Computed values

According to HISS + transition-state theory with r²SCAN prefactors, an O vacancy in amorphous In-Ga-Zn oxide (In:Ga:Zn = 1:4:1) (mean over samples) (remark: a learned potential made the glass; not checked against measurements) has a log10 of the defect diffusion coefficient in cm²/s for charge state +2 at 100 °C of -25.4, a log10 of the defect diffusion coefficient in cm²/s for charge state +2 at 200 °C of -20.4, a log10 of the defect diffusion coefficient in cm²/s for charge state +2 at 300 °C of -17.1 and a log10 of the defect diffusion coefficient in cm²/s for charge state +2 at 400 °C of -14.8.
According to HSE06, an N dangling bond (backed by two Ga and one Al) near the interface of SiO₂ on the polar faces of Al₀.₂₅Ga₀.₇₅N (0.8 Å into the Al0.25Ga0.75N from interface 2, the N face, (000-1), of Al0.25Ga0.75N against SiO2, total charge +1, reaction: N-H + H on an anion → bare N + H2) (remark: one path at one site in one model; not checked against measurements) has an initial state (IS) energy with the zero set at the noninteracting neutral dangling bond, gas-phase H₂ and Al₀.₂₅Ga₀.₇₅N valence-band-edge hole of -5.32 eV.
At the HSE06 level, interstitial Ni in hexagonal La2O3 in P-3m1 shows a shortest Ni–O separation, defect charge +4 of 1.95 Å, a shortest Ni–O separation, defect charge +3 of 1.77 Å, a shortest Ni–O separation, defect charge +2 of 2.20 Å, a shortest Ni–O separation, defect charge +1 of 1.92 Å, a shortest Ni–O separation, defect charge 0 of 1.77 Å and a shortest Ni–O separation, defect charge -2 of 2.19 Å.
According to binary-encounter-Bethe (BEB) theory on Hartree-Fock orbitals with an ωB97M-V threshold, gaseous AlCl2(OH2) (name: aquadichloroaluminium) (remark: not checked against measurements) has a peak electron-impact TICS of 11.5 Å² and an electron ionization (EI) cross-section peak energy of 68 eV.
According to r²SCAN+rVV10//rev-vdW-DF2, RhCl(PF₃)₂* + Al(CH₃)₂* -> Al(CH₃)₂Cl* + Rh(PF₃)₂* on Al/Rh-terminated RhAl (110) (remark: the same calculation in rev-vdW-DF2 missed its lab check; only an estimate, as no saddle converged; the top lies below the separated reactants or products) has an activation energy Ea (reference: reactants adsorbed separately) of -0.20 eV.
According to HISS, hydrogen interstitial in low-density a-InGaZnO₄ with a density of 5.24 g cm⁻³ (site-averaged, EF at the CBM, relative to ½H₂) (remark: a learned potential made the glass; not checked against measurements; some of its traps are shallow in r2SCAN, and may ionise in a larger cell) has a formation energy at charge -1 of 0.00 eV.
According to LAK on r²SCAN geometries, the 36 Ga atoms in amorphous phase of In-Ga-Zn-O with 1:3:2 cation stoichiometry (pristine structure from quench run 2) (remark: such values missed their lab check; a learned potential made the glass) has an avg. ⁷¹Ga QCC magnitude (C_Q, all sites) of 16.1 MHz, a mean absolute ⁷¹Ga C_Q of the 31 GaO4 sites of 15.1 MHz and a mean absolute ⁷¹Ga C_Q of the 5 GaO5 sites of 22.4 MHz.
According to HSE06-D3(BJ)//r²SCAN+rVV10, the ligand transfer Cl* + H(Me2amd) → Me2amd* + HCl (Me2amd = N,N'-dimethylacetamidinate), which hands Me2amd to a top Zn atom (originally bonded to 4 Cl) on exposed (100) plane of delta-phase ZnCl₂ (lateral cell area of 1.82 nm²) (remark: r2SCAN+rVV10 missed its lab check on barriers; a lower path may exist; no saddle was found; other bonds change too; the product has a lower form) has a forward activation barrier starting from the adsorbed reactant of 2.73 eV.
At the PBEsol on HSE06 geometries level, the vacancy–H complex (V_Si–Hᵢ) in alpha-quartz SiO₂ (charge -2, spin 1/2, about C1 symmetry, nucleus: Si with 5 O at 1.63 to 1.87 Å, 1.64 Å from the atom with the most spin) shows a net unpaired spin inside the atomic Voronoi polyhedron of -0.011 electrons.
At the optB88-vdW//rev-vdW-DF2 level, the reaction cyclo[CCH(O)CH2CH2CHCH]* + O* → cyclo[CCH(O)CH2CHCHCH]* + OH* on Ru(10-11) (remark: the same calculation in rev-vdW-DF2 missed its lab check) shows an activation energy Ea (reference: reactants adsorbed separately) of 1.41 eV.
At the r²SCAN ΔSCF on r²SCAN+rVV10 geometries level, a surface Si atom (bonded to 3 Si, and to Hf of the adsorbate; 0.1 Å above the adsorbate-free surface's top heavy atom) beside the adsorbed product of the step Si-H* + HfCl4 → Si-HfCl3* + HCl on hydrogen-terminated silicon (111) with one hydrogen atom on each outermost silicon atom (θ = 0.87 nm⁻²) (remark: its lab check passed, but had no case like this; the product may have lower forms) shows a BE(Si 2p3/2) relative to E_vac of the surface prior to adsorption (single-line experimental calibration) of 103.75 eV, a Si 2p3/2 core-level shift with respect to the substrate line of -0.24 eV, an initial-state contribution to the Si 2p3/2 core-level shift relative to the substrate peak of -0.28 eV and a core-hole screening contribution to the Si 2p3/2 BE shift relative to the substrate signal of 0.04 eV.
According to RPBE + transition-state theory with r²SCAN vibrations, a surface Si vacancy on Pd/Si-terminated Pd₂Si(11-21) (Fe₂P structure) (terminating atoms displaced, lowest energy found at the periodicity of the truncated bulk) (remark: the same calculation in r2SCAN missed its lab check on pure metals' adatoms; the vibrations may not be converged with the k-points; may depend on the cell's size; may not be converged with the cell's size; the crystal distorts easily, so it may depend on the cell; may be far off, as the crystal is nearly unstable) has a log10 of the defect diffusivity perpendicular to [11-2] in cm²/s at 300 °C of -16.1, a common logarithm of the surface mass-transport product δD (cm³/s) across [11-2] in stoichiometric material at 100 °C of -40.9, a common logarithm of the surface mass-transport product δD (cm³/s) across [11-2] in stoichiometric material at 300 °C of -29.6 and a common logarithm of the surface mass-transport product δD (cm³/s) across [11-2] in stoichiometric material at 400 °C of -26.4.
According to optB88-vdW//rev-vdW-DF2, SiBr₂I₂ adsorbed on the Si-terminated C54 TiSi₂(111) surface (remark: the same calculation in rev-vdW-DF2 missed its lab check on binding energies) has a ΔG_ads (harmonic approximation, 200 °C, 10 Pa) of 0.61 eV, a ΔG_ads (harmonic approximation, 300 °C, 10 Pa) of 0.88 eV and a ΔG_ads (harmonic approximation, 400 °C, 10 Pa) of 1.14 eV.
At the PBE0-D3(BJ)/SMD//B3LYP-D4 with no outer waters and a literature proton hydration energy level, the aqueous equilibrium [Fe(OH)(H2O)5]²⁺ ⇌ [Fe(OH)2(H2O)4]⁺ + H⁺ (remark: the same calculation in ωB97M-V/SMD missed its lab check; the method's mean absolute error on like measurements is 4.1 log units) shows a −log Ka at 25 °C of 2.2.
According to ωB97M-V//r²SCAN+rVV10, the reaction [C6H4N3]* + HfCp(NMe2)3 → NMe2* + [C6H4N3]Hf(C5H5)(NMe2)2 (HfCp(NMe2)3 = (cyclopentadienyl)tris(dimethylamido)hafnium) at a full inhibitor layer of benzotriazole (bound by benzotriazole + NH2* → C6H4N3* + NH3; 3.4 per nm²), less one molecule per cell, on amorphous Si3N4 with 4.3 NH2 and 4.3 NH per nm² (1.16 nm² cell) (remark: not checked against measurements; its edge-sharing tetrahedra may be unusually reactive; one patch of a glass that a learned potential made; the slab has a lower form) has an apparent barrier (transition state vs. separated reactants) of 1.05 eV, an ETS − EIS, with the adsorbed state as initial state (IS) of 2.26 eV, a ΔE_rxn (separated reactants → adsorbed products) of -2.06 eV and an overall energy change of reaction from isolated reactants to isolated products of -0.81 eV.
At the ωB97M-V/C-PCM//B3LYP-D4 level, the aqueous cleavage of the Hf-O bond of Hf(OH)3-OHf(OH)3 (a cluster model of HfO2) by HF2⁻ (1 further explicit water, etchant at 1 mol/L, a path on which the metal first binds the new group) (remark: this method missed its lab check; the change with temperature is unreliable; the metal has fewer neighbors than in many solids, so may react far more easily than its film; the metal may hold too few waters; with so few waters the separated reactants lie too high, so the etchant seems too reactive; ωB97M-V's barriers on metals are below measured ones; forms with a further bridge, which can be much lower, were left out) shows a per-bond log10 TST rate (rate in s⁻¹) for 1 M etchant at T = 80 °C of 1.6.
According to HSE06, Sn on Bi's site in free-standing monolayer BiOCl (remark: such sites, shapes and spins missed their lab check) has a μ_spin, net, at charge +1 of 0.0 μ_B, a distance from Sn to the nearest O atom, charge state q = +1 of 2.10 Å, a Bader charge of Sn for the defect in charge state +1 of 2.42 e, a μ_spin, net, at charge 0 of 1 μ_B, a distance from Sn to the nearest O atom, charge state q = 0 of 2.16 Å and a Bader charge of Sn for the defect in charge state 0 of 1.94 e.
According to rev-vdW-DF2, subsurface interstitial C under the Co/Si-terminated CoSi2(110) surface (1.2 C atoms/nm², most stable site 2.15 to 4.3 Å deep) (remark: metastable, as a structure with a displaced host atom lies lower) has a maximum host-atom displacement of 0.75 Å and a host-lattice distortion energy E_dist of 1.40 eV.
According to HSE06, Se_int inside the layer in free-standing GaSe monolayer (remark: not checked against measurements) has a binding energy of the free neutral atom to the sheet (positive if bound) of 1.76 eV.
At the r²SCAN+rVV10 level, a Mo atom (in ClMoO2; bonded to 2 O and Cl, and to N and Ti of the surface) of the adsorbed product of the step MoO2Cl2 → MoO2Cl* + Cl* on bare TiN (100) substrate (θ = 0.86 nm⁻²) (remark: the product may have lower forms) shows a smallest bond length d(Mo–O) of 1.79 Å, a maximum Mo–O bond length of 1.87 Å, a Mo–Cl bond length of 2.40 Å, a molybdenum–nitrogen bond distance to the surface of 2.08 Å, a molybdenum–titanium bond distance to the surface of 2.45 Å and a perpendicular height above the outermost heavy atom of the adsorbate-free substrate of 2.0 Å.
At the r²SCAN+rVV10 level, an isolated Bi adatom on single-layer MoS₂ shows a nearest-neighbor S distance at the lowest-energy site of 3.43 Å, a vertical adatom height in the most favourable adsorption site, referenced to the clean surface's outermost atom of 2.90 Å, a Bader partial charge at the energetically preferred site of 0.17 e and an abs(μ_spin) on the adatom (Hirshfeld, lowest site) of 2.53 μ_B.
At the rev-vdW-DF2 level, the reaction Ir(MeCp)(cod)* + O* → Ir(cyclo[C(CH2)CHCHCHCH])(cod)* + OH* on Ir(111) (cod: 1,5-cyclooctadiene) shows a C-H bond length in the transition state (breaking bond) of 1.34 Å, a forming H-O bond distance at the TS of 1.29 Å, a transition-state imaginary-mode wavenumber with immobile slab atoms, sign dropped of 1364 cm-1, a q_ads(TS), net Bader charge of -0.36 e and a change in forward activation energy on including zero-point energy of -0.14 eV.
At the CCSD(T)//PBE0-D3(BJ) level, the gas-phase reaction Al(CH3CH(CH2)CH3)2(CH2CHCH2) → Al(CH3CH(CH2)CH3)(CH2CHCH2) + CH3CH(CH2)CH3 (remark: not checked against measurements) shows a molar reaction enthalpy at 298 K of 314.5 kJ mol⁻¹.
According to rev-vdW-DF2, the reaction CH3CH(CH3)NCHCH3* → CH3CH(CH3)NCCH3* + H* on Ni/Si-terminated NiSi(111) (remark: this method missed its lab check) has an intrinsic activation energy of the surface step, from the adsorbed reactant of 0.59 eV and a transition-state energy referenced to the vapour-phase reactant of -1.60 eV.